- MgLaCoAl2 [P4/mmm]: DFT-PBEsol (remark: without LO-TO splitting) top zone-centre optical mode 442 1/cm
- BaMgAg2V2O8 [P-3]: PET-OMAD-S (machine-learned potential) (remark: without LO-TO splitting) top zone-centre optical mode 857 1/cm
- NbBSe [No. 166], uniaxial [1-100] strain of +0.75%: rVV10 (remark: without LO-TO splitting) top zone-centre optical mode 628 1/cm
- NaLuPo2 [No. 166], uniaxial [11-20] strain of +0.8%: DFT (r2SCAN) (remark: without LO-TO splitting) top zone-centre optical mode 147 1/cm